DFT results

HfZrO<sub>4</sub> (space group Pc, No. 7), complex of a hydrogen interstitial defect and lanthanum at the zirconium position (H<sub>i</sub>–La<sub>Zr</sub>), polar orthorhombic phase, Hf and Zr in alternate (001) planes, charge +1, spin 1/2, about C1 symmetry, nucleus: Zr with 7 O at 2.02 to 2.27 Å, 2.12 Å from the atom with the most spin by DD-PBE0 on HSE06 geometries (remark: a lower, rearranged state exists) => ⁹¹Zr quadrupole coupling constant C<sub>Q</sub> 37.0 MHz, atomic spin population (Voronoi partitioning) -0.012 electrons
baddeleyite (ZrO<sub>2</sub>), complex of an oxygen monovacancy and niobium at the zirconium position (VO–NbZr), charge -2, spin 1/2, on the O site with 4 Zr at a mean 2.21 Å, about C1 symmetry, nucleus: Zr with 6 O at 2.11 to 2.24 Å, 3.12 Å from the atom with the most spin by r²SCAN on HSE06 geometries (remark: not checked against measurements) => ⁹¹Zr quadrupole coupling constant C<sub>Q</sub> -44.0 MHz